When the reaction HCOOH* → CHOH* + O* on Ru(0001) precovered with 4.9 C2H5 per nm² (1.02 nm² cell) is calculated with r2SCAN+rVV10//rev-vdW-DF2 (remark: the same calculation in rev-vdW-DF2 missed its lab check on clean surfaces' barriers; the layer rearranges into a higher form than its reference, and a lower one may exist; an adsorbed state may be short-lived; the layer has a lower arrangement that the search missed; the barrier may be too high, as the path starts above the reactants' lowest state; the search may have missed a lower arrangement of the layer), the reverse activation energy relative to the separately adsorbed products is 1.63 eV. When the surface reaction Si$_3$H$_8$(ads) → SiH$_3$SiH$_2$SiH$_2$(ads) + H(ads) on Co/Si-terminated CoSi(100) initially covered with CO at 3.4 per nm² (surface cell area 1.17 nm²) is calculated with optB88-vdW//rev-vdW-DF2 (remark: the same calculation in rev-vdW-DF2 missed its lab check on clean surfaces' barriers; an adsorbate has partly split), the reverse activation energy relative to the separately adsorbed products is 0.75 eV.